Simulation summary

Compound & Symmetry & Case & Theory & Remark & Result \\
\hline
TaW3SSe7 & P3m1 & - & GFN1-xTB (tight binding) & - & volume per atom 18.4 A^3/atom \\
hexagonal delafossite ScCuO2 & - & -0.75% [0001] uniaxial strain & PBEsol & - & ΔE vs. the undeformed cell 0.703 meV/atom; axial stress under uniaxial loading (tensile positive) -2.304 GPa \\
Sc5GaN6 & C2/m & +3% biaxial strain in the (001) plane, other dimensions held & HSE06 & doubtful: two programs disagree under PBEsol & ΔE vs. the undeformed cell 31.96 meV/atom \\
Sc2Ga2SnO8 & C2/m & - & SCAN & - & calculated bandgap energy 3.74 eV \\